MnFe4B2P (I4/mcm), (101) surface, ending in half a plane of P over Fe | r2SCAN | tensile surface stress averaged over directions 2.0 N/m
(110) PdBaAs₂ surface (Cmcm), outermost layer Ba, subsurface As | r2SCAN | tensile surface stress averaged over directions 1.0 N/m
(101) GaBa₃O₅ surface (I4/mcm), outermost layer a half layer of O, subsurface Ba | r2SCAN | tensile surface stress averaged over directions -0.5 N/m
(11-21) Rh₃GdB₂ surface (P6/mmm), outermost layer a half layer of Rh, subsurface GdRh₂B₂ | r2SCAN | tensile surface stress averaged over directions 2.3 N/m
(001) Al₂Au₃Sr surface (Pnma), outermost layer Au, subsurface Au and 2 Al | r2SCAN | tensile surface stress averaged over directions 0.6 N/m
(10-10) CrSr₃N₃ surface (P6₃/m), outermost layer Sr, subsurface N and Sr | r2SCAN | tensile surface stress averaged over directions 1.1 N/m
(10-10) β′-Mg₉Si₅ surface, outermost layer 2 Mg, subsurface Mg₃Si₃ | r2SCAN | tensile surface stress averaged over directions 0.3 N/m
(10-11) C14 Laves phase Fe₂Ta surface, outermost layer a half layer of Fe, subsurface 2 Fe | r2SCAN | tensile surface stress averaged over directions 2.3 N/m
(111) Ir₃Si₇ surface (Im-3m), outermost layer a half layer of Si, subsurface Ir₃Si₃ | r2SCAN | tensile surface stress averaged over directions 1.2 N/m
NbS₂ (niobium disulfide) (R-3m), (01-18) face, outermost layer S (out of NbS₂), subsurface NbS (out of NbS₂) and NbS₂ | r2SCAN+rVV10 | tensile surface stress averaged over directions -0.1 N/m
(111) B2 ZnAu surface (Pm-3m), outermost layer a half layer of Zn, subsurface Au | r2SCAN | tensile surface stress averaged over directions 1.9 N/m
(20-1) ZrCu₂Te₂S surface (C2/m), outermost layer TeS, subsurface Zr | r2SCAN | tensile surface stress averaged over directions 0.4 N/m
V₃S₄ (trivanadium tetrasulfide) (C2/m), (20-1) face, outermost layer S, subsurface VS | r2SCAN | tensile surface stress averaged over directions 0.7 N/m
YPtZn (Pnma), (100) surface, ending in Y over Zn | r2SCAN | tensile surface stress averaged over directions 1.2 N/m
Cr₂GaC (chromium gallium carbide) (P6₃/mmc), (10-10) face, outermost layer Ga (out of Cr₂Ga), subsurface 2 Cr (out of Cr₂Ga) and 2 C | r2SCAN | tensile surface stress averaged over directions 1.7 N/m
Ba6Ge5N2 (Pmmn), (010) surface, ending in Ge over Ba | r2SCAN | tensile surface stress averaged over directions 0.4 N/m
Sr2RhO4 (I41/acd), (103) surface, ending in SrO (out of Sr2RhO2) over O, SrRhO (out of Sr2RhO2), O, O, Sr2RhO2, O, O, Sr2RhO2 and O | r2SCAN | tensile surface stress averaged over directions 0.4 N/m
LaV2Al20 (Fd-3m), (110) surface, ending in half a plane of VAl over 2 Al | r2SCAN | tensile surface stress averaged over directions 1.8 N/m
(100) La₄GeSb₂Se surface (P2/m), outermost layer a half layer of SbSe, subsurface 2 La | r2SCAN+rVV10 | tensile surface stress averaged over directions -0.4 N/m
(101) Sc₄BBi₂ surface (I4/mmm), outermost layer a half layer of Sc, subsurface Bi | r2SCAN | tensile surface stress averaged over directions 0.4 N/m
(010) InTi₃N surface (Cmmm), outermost layer a half layer of In, subsurface 2 Ti | r2SCAN | tensile surface stress averaged over directions 2.7 N/m
Ca3PtZn3 (C2/m), (001) surface, ending in Zn over CaPt | r2SCAN | tensile surface stress averaged over directions 0.5 N/m
(010) orthorhombic ruthenium ditelluride surface, outermost layer Te, subsurface Ru | r2SCAN | tensile surface stress averaged over directions 0.4 N/m
(210) PtZrSi surface (Pnma), outermost layer Si, subsurface Zr | r2SCAN | tensile surface stress averaged over directions 2.3 N/m
(001) PbFCl-type praseodymium oxychloride surface, outermost layer Cl, subsurface Pr | r2SCAN (remark: 4f levels left out) | tensile surface stress averaged over directions 1.7 N/m
(110) NaCl-type thulium arsenide surface, outermost layer TmAs, subsurface TmAs | r2SCAN | tensile surface stress averaged over directions 1.0 N/m
CaNi5 (P6/mmm), (10-11) surface, ending in half a plane of Ni over Ni and CaNi2 | r2SCAN | tensile surface stress averaged over directions 0.8 N/m
SrLaO (C2/m), (20-1) surface, ending in O over SrLa | r2SCAN+rVV10 | tensile surface stress averaged over directions 0.4 N/m
AgScS2 (P-3m1), (10-11) surface, ending in half a plane of Ag over S | r2SCAN | tensile surface stress averaged over directions 0.4 N/m
(110) antiperovskite InLa₃N surface, outermost layer a half layer of La, subsurface LaInN | r2SCAN+rVV10 | tensile surface stress averaged over directions 1.3 N/m
(01-111) Y₄N₃ surface (R-3m), outermost layer Y, subsurface N | r2SCAN+rVV10 | tensile surface stress averaged over directions 2.0 N/m
(0001) AlPt₂Sr surface (R-3m), outermost layer a half layer of Al, subsurface Sr | r2SCAN | tensile surface stress averaged over directions 1.9 N/m